{"compound": "V2CAs2", "space_group": "R-3m", "system": "-0.75% biaxial strain in the (0001) plane", "method": "PBEsol+DMFT", "calculated band gap [eV]": 0.00}
{"compound": "La4RuAu3", "space_group": "Pmm2", "method": "HSE", "near-Fermi-level density of states (DOS, window half-width ≈ 0.2 eV) [states/eV per atom]": 0.582}
{"compound": "Si6H12N3OP", "space_group": "No. 160", "method": "r2SCAN+rVV10", "average volume per atom [Å3/atom]": 12.3}
{"compound": "PbSiP2", "space_group": "No. 122", "method": "GGA-PBEsol", "lowest zone-center optical phonon frequency (negative if imaginary) [cm⁻¹]": 47.96}
{"compound": "Mg3Y3AuSi2", "space_group": "P-62m", "method": "GGA-PBEsol", "formation enthalpy [eV/atom]": -0.72}
{"compound": "ordered NbS0.5Se0.5Te", "space_group": "No. 156", "system": "P3m1 order with 10% unlike pairs", "method": "r²SCAN", "near-Fermi-level density of states (DOS, window half-width ≈ 0.4 eV) [states/eV per atom]": 0.679}
{"compound": "ordered Ga0.5Al0.5P", "space_group": "No. 156", "method": "PET-MAD-S 1.6 (machine-learned potential)", "average volume per atom [Å3/atom]": 20.4}
{"compound": "Cs2SiF6", "space_group": "No. 225", "method": "GGA-PBEsol", "m_e* [m_0]": 0.50}